DFT results

r2SCAN run on ordered Hf₁.₅Zr₀.₅N (P6₃/mmc, no. 194) finished: E_form = -1.3 eV per atom
r2SCAN run on NiIrO4 (P2/c) (remark: the magnetic order is undecided) finished: magnetization M = 0.0 μ_B/atom
the study of a defect (r2SCAN+rVV10, against HSE06's band edges) run on Ag2 Hg1 Se2 Si1 Te2 (C2, no. 5), Li interstitial finished: formation energy of the defect with the Fermi level at mid-gap, under growth conditions that favour it = 0.42 eV, interstitial formation energy at mid-gap (elemental reference) = -1.49 eV
HSE06 with spin-orbit coupling where it matters, at 300 K run on Mg1 Sb2 Te4 (R3̄m, no. 166) finished: m*_DOS,h (HSE06) = 0.29 m_0
r2SCAN run on Cu3 Ge1 S4 (I4̄2m, no. 121), (001) surface finished: work function = 5.7 eV
r2SCAN+rVV10 run on As2 Bi4 Se3 (P3̄m1, no. 164) finished: Wulff shape elongation = 1, flatness of the crystal's equilibrium form = 3.06, Wulff area ratio A_{hkl}/A_total for the dominant form = 60 %, weighted surface energy of the Wulff shape = 0.31 J m⁻², E_form (5 nm NP) = -0.148 eV per atom, sphericity of the Wulff shape = 0.746
r2SCAN run on Ba3 Bi4 Pt4 (Immm, no. 71) finished: cell volume per atom = 29 Å³ per atom
r2SCAN+rVV10 run on Ca1 Rh2 Y1 (P4/mmm, no. 123) finished: ρ_calc = 7.10 g/cm³, formation energy ΔE_cp relative to the most competing phases = 19 meV atom⁻¹, E_coh = 5.16 eV per atom, DOS at E_F = 0.35 per eV per atom
r2SCAN run on Ge2 Mn2 Th1 (I4/mmm, no. 139), (103) surface finished: specific surface energy = 1.2 J m⁻²
HSE06 run on Bi1 Hf1 K1 O6 Sr1 (F4̄3m, no. 216) finished: calculated minimum direct energy gap = 3.28 eV
HSE06 run on β-Li₂BeSiO₄ finished: calculated VBM–CBM gap = 8.0 eV
r2SCAN run on Ge1 Mg1 Na2 O4 (I4̄, no. 82), (100) surface (remark: perhaps lowered by a distortion) finished: specific surface energy = 1.1 J m⁻²